Simulation summary

crystal & system & functional & remark & bond length Ti-H [Å] & shortest bond length Ti-Si [Å] & longest bond length Ti-Si [Å] \\
\hline
bare (001) surface of C54-TiSi$_{2}$ & surface Ti atom (bonded to H and 8 Si; level with the adsorbate-free surface's top heavy atom) beside intact adsorbed SiH(NMe2)3, surface coverage 0.64 nm⁻² & r2SCAN+rVV10 & the thin slab distorts; the surface is metastable, as it has a lower form & 2.02 & 2.54 & 2.86 \\